First-principles data

With rev-vdW-DF2, we obtain for the reaction Rh(C2H4)2(acac)* → Rh(C2H4)2* + acac* on Rh(211) precovered with 4.5 Si per nm² (1.78 nm² cell, acac: acetylacetonate) a TS Rh···O distance (bond cleavage) of 3.21 angstrom, a magnitude of the imaginary vibrational wavenumber at the saddle point, slab kept rigid of 33 cm^-1, a total net Bader charge of the adsorbed species in the TS geometry of -2.15 e and a ΔZPE‡ (forward) of -0.07 eV.